With rev-vdW-DF2, we obtain for the elementary step HI(ads) + Cl(ads) → HCl(ads) + I(ads) on Ru(0001) (remark: this method missed its lab check; a lower minimum lies just before the saddle) an activation barrier from the separately adsorbed reactants of 0.04 eV.
With optB88-vdW//rev-vdW-DF2, we obtain for the reaction MoF5* + Si* → MoF4* + SiF* on Mo(110) (remark: the same calculation in rev-vdW-DF2 missed its lab check) an activation barrier from the separately adsorbed reactants of 0.73 eV.